DFT results

r²SCAN gives Hf2S in P63/mmc an interband ε_2 at 0.5 eV of 5.1, an interband ε_2 at 0.75 eV of 10, an interband ε_2 at 1 eV of 14, an interband ε_2 at 1.25 eV of 18, an interband ε_2 at 1.5 eV of 18 and an interband ε_2 at 2 eV of 21. r2SCAN+rVV10 predicts that Sr4GeTe5 in I4 has an average atomic basin volume of strontium from Bader analysis of 20.5 Å^3, an average atomic basin volume of germanium from Bader analysis of 23.3 Å^3 and an average atomic basin volume of tellurium from Bader analysis of 50.0 Å^3. r²SCAN gives the 193Ir Mössbauer spectrum of Mg3Ir2CuIn3 in P-62m an Ir isomer shift δ (vs. Ir metal) of -0.29 mm/s. r²SCAN predicts that ZnCuSi4O10 in P4/ncc has a valence-band separation E_v1 − E_v2 within the VBM spin channel of 0.00 eV. r²SCAN predicts that AlAg2CaF8 in P2/m has an electric field gradient (EFG) V_zz at silver nuclei of -11.0 ×10²¹ V/m², an EFG asymmetry (Ag) of 0.18, an electric field gradient (EFG) V_zz at calcium nuclei of 5.04 ×10²¹ V/m², an EFG asymmetry (Ca) of 0.02, an unsigned quadrupole coupling constant (QCC) of Ca of 4.97 MHz and a highest zero-field quadrupole resonance frequency of the Ca nuclei of 1.07 MHz. r²SCAN predicts that TiLaSbO6 in P312 has a stiffness matrix element C11 of 266 GPa, a stiffness matrix element C12 of 132 GPa, a stiffness matrix element C13 of 95.7 GPa, a stiffness matrix element C33 of 172 GPa, a stiffness matrix element C44 of 56.5 GPa and a stiffness matrix element C15 of 25.3 GPa. r2SCAN+rVV10 gives Rb2ReBr2Cl4 in I4/mmm a number of electrons in occupied 3p states per Cl atom of 5.5 and a barycentre of the filled part of the Cl 3p band referenced to the valence band edge E_v of -2.84 eV. r²SCAN gives SrCaCuSi3 in Fmmm a mean ε2 over 800–2500 nm (interband only, no Drude term) of 13. r²SCAN predicts that AlFe in P4/mmm has an abs. cross section per particle volume (small sphere in water, 400–700 nm) of 17 μm²/μm³ and an abs. cross section per particle volume (small sphere in water, 700–1350 nm) of 6.8 μm²/μm³. r²SCAN gives Zr4C3N in R-3m a compression modulus of 237 GPa. r²SCAN predicts that Sr2AuZn4Si3 in P-4m2 has a calculated SOC-corrected band gap of 0.00 eV. r²SCAN gives Pd4Hf2ScGe4 in Immm an unscreened plasma frequency of 2.50 eV, a Fermi-surface rms average of v_F of 3.01 ×10⁵ m/s, a product of resistivity and mean free path of 27.8 ×10⁻¹⁶ Ω m², a smallest intraband plasma frequency of 1.85 eV, a maximum Drude plasma frequency of 3.02 eV and a ρλ along the most favorable axis of 22.3 ×10⁻¹⁶ Ω m². r²SCAN gives V3CrMg2S8 in R-3m a number of electrons in occupied 3d states per Cr atom of 4.6, a barycentre of the filled part of the Cr 3d band referenced to the valence band edge E_v of -2.40 eV, a number of electrons in occupied 3d states per V atom of 3.6, a barycentre of the filled part of the V 3d band referenced to the valence band edge E_v of -2.00 eV, a number of electrons in occupied 3p states per S atom of 4.9 and a barycentre of the filled part of the S 3p band referenced to the valence band edge E_v of -3.25 eV. r²SCAN gives MnWNb2 in Fm-3m a density of electronic states at ε_F of 0.61 per eV per atom. r²SCAN gives InZnRh2Sr2 in Ibam a closest Rh–Zn contact distance of 2.57 Å, a closest Rh–In contact distance of 2.70 Å and a closest Sr–Rh contact distance of 3.17 Å. r²SCAN gives LuK3Sb2O6 in P-3m1 an average atomic basin volume of potassium from Bader analysis of 19.1 Å^3, an average atomic basin volume of lutetium from Bader analysis of 11.8 Å^3, an average atomic basin volume of antimony from Bader analysis of 26.0 Å^3 and an average atomic basin volume of oxygen from Bader analysis of 16.4 Å^3.